DFT results

Within r2SCAN+D4, AsO2Cl3 (Cc, no. 9) is found to have a magnitude of the lattice energy of 74.5 kJ mol⁻¹. Within r2SCAN, RuCu3La4O12 (P-1, no. 2) is found to have a formation enthalpy of -2.35 eV per atom.